r2SCAN+rVV10 run on yttrium ruthenium gallium antimonide YRuGaSb3 (space group P4mm) finished: ΔH_f = -0.5 eV/atom
r2SCAN+U+rVV10 run on tantalum molybdenum oxide Ta2MoO7 (space group P4/mmm) finished: net magnetic moment μ = 0.0 μB per atom
r2SCAN+U run on Ni2InAlO5 (space group P-1) finished: ΔH_f = -2.0 eV/atom
DFT-r2SCAN run on aluminum tungsten oxide AlWO4 (space group Cmmm), NSP calculation finished: elastic shear modulus = 153 GPa, E = 383 GPa